DFT results

Formula & Space group & Case & Method & Remark & Result & measured \\
\hline
CaRh$_{2}$P$_{2}$(102) slab & No. 139 & - & DFT-r2SCAN & - & surface energy 0.93 J/m2 & - \\
Ru2Rh2Al3Sn2 & Cmmm & - & DFT-r2SCAN & - & formation energy -0.66 eV/atom & - \\
LaNiZn$_{4}$(10-10) slab & No. 187 & ISPIN = 1 & DFT-r2SCAN & - & surface energy 1.12 J/m2 & - \\
cubic CeO$_{2}$ & - & - & DFT-r2SCAN & - & bulk modulus 192 GPa & bulk modulus 230 GPa (cerianite, powder, isothermal, K' assumed 4, diamond anvil cell XRD) \\
Ca$_{6}$AlSbO$_{2}$(001) slab & No. 123 & - & DFT-r2SCAN & - & surface energy 0.70 J/m2 & - \\
HfNF & No. 69 & - & r2SCAN+rVV10 & - & magnetic moment 0.00 μB/atom & - \\
TbIrSi$_{3}$ & No. 107 & - & DFT-r2SCAN & 4f moments left out & magnetic moment 0.00 μB/atom & - \\
CaAuAl(101) slab & No. 62 & - & DFT-PBE & - & work function 2.82 eV & - \\
monoclinic B2DyNi2 & C2/c, no. 15 & - & DFT-r2SCAN & - & volume 11.9 Å³/atom & - \\
Cu/Cu(100) at +2% strain, 635 K and 100 ML/s & - & - & DFT-PBE & - & terrace barrier 0.589 eV; descent barrier 0.601 eV & - \\
CoGaGe & No. 129 & - & DFT-r2SCAN & the magnetic order is undecided & magnetic moment 0.00 μB/atom & - \\
Gd$_{3}$Co$_{2}$P$_{5}$ & No. 139 & - & DFT-r2SCAN & the magnetic order is undecided & largest atomic moment 7.00 μB; magnetisation 0.35 T; size of the spin polarisation at Fermi level 12 %; lead of parallel spins over the best other order -1 meV per magnetic atom & - \\
Ta$_{2}$Pd(001) slab & No. 129 & - & DFT-r2SCAN & - & work function 4.38 eV & - \\
10^20.46 cm⁻³ Nb-doped WS$_{2}$ from growth at 775 °C and anion share 1 & - & - & VASP (PBEsol with hybrid band edges) & - & log10 of the holes per cm³ 20.46; supersaturation 0.211 eV & - \\
KCdP & P63/mmc & - & DFT-r2SCAN & - & density 3.64 g/cm³; energy above competing phases -91 meV/atom; cohesive energy 2.25 eV/atom & - \\
Zn-doped (10^19.15 cm⁻³) InAs alloyed with 47% GaAs and grown at 900 °C with an anion share of 0.7 & - & - & VASP (PBEsol with hybrid band edges) & - & log10 of the holes per cm³ 19.15; acceptor level 0.0190 eV; log10 of the compensating charge per cm³ 17.19; supersaturation -0.494 eV & - \\
10^19.33 cm⁻³ As-doped ZnTe from growth at 1000 °C and anion share 0.25 & - & - & VASP (PBEsol with hybrid band edges) & - & log10 of the holes per cm³ 19.31; acceptor level 0.0495 eV; log10 of the compensating charge per cm³ 18.01; supersaturation -0.107 eV & - \\
CaFe2O4-type BaGd$_{2}$O$_{4}$ & - & - & DFT-r2SCAN & - & volume 16.1 Å³/atom & - \\
KPbOF & No. 129 & - & HSE06+D3 & - & calculated band gap 3.91 eV & - \\
AcRu$_{2}$Si$_{2}$ & No. 139 & - & DFT-PBE & - & magnetic moment 0.00 μB/atom & - \\
Ag3TaS4 & I-42m & - & r2SCAN+rVV10 & - & density 6.12 g/cm³; cohesive energy 4.28 eV/atom & - \\
CoNiGe$_{2}$ & No. 31 & - & DFT-r2SCAN & the magnetic order is undecided & largest atomic moment 0.47 μB; magnetisation 0.00 T; size of the spin polarisation at Fermi level 0.0 %; lead of parallel spins over the best other order -4 meV per magnetic atom & - \\
Rb$_{3}$TlCl$_{4}$ & No. 229 & - & r2SCAN+rVV10 & - & volume 28.7 Å³/atom & - \\
Mn$_{2}$B & No. 140 & - & DFT-PBE & - & density 7.55 g/cm³; energy above competing phases 5 meV/atom; cohesive energy 5.08 eV/atom; states at Fermi level 0.60 per eV per atom & density 7.2 g/cm³ (CuAl2 type, directly measured, not X-ray, direct density measurement) \\